TiV2SnS8 in P2/m was studied in HSE06+D3(BJ), where its largest on-site spin moment equals 1.050 μ_B.

Within DD-r2SCANH, LaCrH6 in R-3m (remark: not the ground state) is found to have a largest on-site spin moment of 2.210 μ_B.

Within DFT-LDA, Rb3FeO4 in I4/mmm is found to have a largest on-site spin moment of 2.837 μ_B.

rhombohedral InMoMg₂O₆ in R3, No. 146 (+2% biaxial strain in the (0001) plane) was studied in MS1, where its largest on-site spin moment equals 0.857 μ_B, its strain-induced change in total energy equals 8.196 meV atom⁻¹ and its mean in-plane stress (negative in compression) equals 6.130 GPa.